DFT results

compound & system & theory & remark & result \\
\hline
the reaction SiCl3CH3* → CH3* + SiCl3* on Si-terminated NiSi2(111) & - & rev-vdW-DF2 & this method missed its lab check & activation barrier from the adsorbed reactant 1.82 eV; energy of the transition state relative to the gas-phase reactant 1.41 eV \\
the reaction (Cp)* → CHCHCHCHCH* on Ni-terminated δ-Ni2Si(100) (axes b < a < c) & - & rev-vdW-DF2 & this method missed its lab check & activation barrier from the adsorbed reactant 1.07 eV \\
CH₃OH* → CH₂OH* + H* on Ir(111) precovered with 3.9 F/nm² & simulation cell of 1.03 nm² in the surface plane & RPBE//rev-vdW-DF2 & - & activation barrier from the adsorbed reactant 0.99 eV; reverse activation barrier from the separately adsorbed products 0.79 eV; energy of the transition state less that on the clean surface, both relative to the gas -0.42 eV \\
elementary step CH₂NH₂* → CHNH₂* + H* at the Co/Si-terminated (110) surface of CoSi₂ & - & rev-vdW-DF2 & this method missed its lab check & activation barrier from the adsorbed reactant 1.09 eV \\
loss of one H atom from adsorbed SiHCl to the Mo(321) surface, leaving SiCl* and H* & - & rev-vdW-DF2 & this method missed its lab check & activation barrier from the adsorbed reactant 0.04 eV \\
breakdown of SiF₃N(CH₃)₂ already adsorbed on Ni/Si-terminated NiSi(111) into N(CH₃)₂* and SiF₃* & - & rev-vdW-DF2 & this method missed its lab check & activation barrier from the adsorbed reactant 0.17 eV; energy of the transition state relative to the gas-phase reactant -0.50 eV \\
Al(N(CH₃)₂)F* → AlF* + N(CH₃)₂* on the Al/Rh-terminated RhAl(110) surface & - & optB88-vdW//rev-vdW-DF2 & the same calculation in rev-vdW-DF2 missed its lab check & activation barrier from the adsorbed reactant 0.71 eV \\
breakdown of TiH(NH₂)F already adsorbed on N/Ti-terminated TiN(100) into TiHF* and NH₂* & - & optB88-vdW//rev-vdW-DF2 & the same calculation in rev-vdW-DF2 missed its lab check & activation barrier from the adsorbed reactant 1.54 eV \\
Nb(CH₃O)₃(a) → Nb(CH₃O)₂(a) + CH₃O(a) at the Si-terminated NbSi₂(101̄2) surface & - & optB88-vdW//rev-vdW-DF2 & the same calculation in rev-vdW-DF2 missed its lab check; the surface itself rearranges & activation barrier from the adsorbed reactant 0.22 eV \\
the reaction Ru(CH3)(CO)* → Ru(CH3)* + CO* on Ru(0001) & - & r²SCAN+rVV10//rev-vdW-DF2 & the same calculation in rev-vdW-DF2 missed its lab check & activation barrier from the adsorbed reactant 0.30 eV \\
splitting of surface-bound SiH₄ into surface-bound SiH₃ and H on the Co/Si-terminated (100) face of CoSi already carrying 8.5 adsorbed chlorine atoms per square nanometer & simulation cell of 1.17 nm² in the surface plane & optB88-vdW//rev-vdW-DF2 & the same calculation in rev-vdW-DF2 missed its lab check on clean surfaces' barriers; the surface itself rearranges & activation barrier from the adsorbed reactant 1.07 eV; reverse activation barrier from the separately adsorbed products 0.52 eV; energy of the transition state relative to the gas-phase reactant 0.80 eV \\
the reaction RhCl(CO)2* → Rh(CO)2* + Cl* on Rh(111) precovered with 6.0 NH per nm² & 1.01 nm² cell & rev-vdW-DF2 & this method missed its lab check on clean surfaces' barriers; the layer rearranges into a higher form than its reference, and a lower one may exist; the barrier may be too high, as the path starts above the reactants' lowest state; the saddle has no imaginary mode on a rigid slab & activation barrier from the adsorbed reactant 0.68 eV \\
AlH₂I* ⟶ AlH₂* + I* at the Al-terminated (110) facet of γ-phase TiAl & - & optB88-vdW//rev-vdW-DF2 & the same calculation in rev-vdW-DF2 missed its lab check; a bond is so stretched that an adsorbate may be little more than its pieces & activation barrier from the adsorbed reactant 0.38 eV \\
reaction CN* → C* + N* on Si-terminated IrSi(011) (axes b < a < c) & - & optB88-vdW//rev-vdW-DF2 & the same calculation in rev-vdW-DF2 missed its lab check; the barrier may be too low, as DFT didn't follow the whole path & activation barrier from the adsorbed reactant 3.04 eV \\
breakdown of Co(CO)₃(NO) already adsorbed on Al/Co-terminated CoAl(110) into Co(CO)₂(NO)* and CO* & - & rev-vdW-DF2 & this method missed its lab check & activation barrier from the adsorbed reactant 0.15 eV; energy of the transition state relative to the gas-phase reactant -2.69 eV \\
elementary step CH₂CCCHCHC* → CHCCCHCHC* + H* at the Al/Ir-terminated (110) surface of IrAl & - & r²SCAN+rVV10//rev-vdW-DF2 & the same calculation in rev-vdW-DF2 missed its lab check & activation barrier from the adsorbed reactant 1.28 eV \\
CH₃NC(CH₃)NC* → CH₃CNCH₃* + CN* on Cu(111) & - & rev-vdW-DF2 & this method missed its lab check & activation barrier from the adsorbed reactant 1.36 eV \\
the reaction Mo(NH3)Br* → Mo(NH3)* + Br* on Mo/N-terminated β-Mo2N(001) & - & RPBE//rev-vdW-DF2 & the top lies below the separated reactants or products & activation barrier from the adsorbed reactant 0.17 eV \\
breakdown of Ni(CH₃)Cl already adsorbed on Al/Ni-terminated NiAl(110) into NiCl* and CH₃* & - & RPBE//rev-vdW-DF2 & - & activation barrier from the adsorbed reactant 0.62 eV \\
reaction cyclo[C(CCH2)CCHCHCH]* → cyclo[CCCHCHCH]* + CH2C* on Ru/Si-terminated CsCl-type RuSi(110) & - & RPBE//rev-vdW-DF2 & - & activation barrier from the adsorbed reactant 1.56 eV \\
SiClF₂(a) → SiClF(a) + F(a) step on the C49-TiSi₂(021) slab terminated by Si (bulk cell with a < c < b) & - & RPBE//rev-vdW-DF2 & - & activation barrier from the adsorbed reactant 0.78 eV \\
elementary step CH₂CHCH* → CHCHCH* + H* at the Hf/N-terminated (100) surface of HfN & - & optB88-vdW//rev-vdW-DF2 & the same calculation in rev-vdW-DF2 missed its lab check; the program warned about an electronic state & activation barrier from the adsorbed reactant 0.97 eV \\
the reaction CN* → C* + N* on Ni(111) & - & optB88-vdW//rev-vdW-DF2 & the same calculation in rev-vdW-DF2 missed its lab check & activation barrier from the adsorbed reactant 1.90 eV \\
reaction Ta(NH)* → TaN* + H* on N-terminated ε-TaN(10-11) & - & r²SCAN+rVV10//rev-vdW-DF2 & the same calculation in rev-vdW-DF2 missed its lab check & activation barrier from the adsorbed reactant 0.96 eV \\